monoclinic MoLiRbO₄ in Cc, No. 9, V_Rb defect by HSE06 (remark: further charges may be stable) -> transition level above valence band (0/-1) 0.69 eV, transition level below conduction band (0/-1) 5.45 eV